When the Lu-Mg pair (Lu$_\text{Hf}$–Mg$_\text{Hf}$) in monoclinic hafnium oxide (P2$_{1}$/c) is calculated with PBE0, the binding energy (energy cost of separating the pair) for Lu$_\text{Hf}$′ + Mg$_\text{Hf}$′′ -> (Lu$_\text{Hf}$-Mg$_\text{Hf}$)′′′ is -0.32 eV.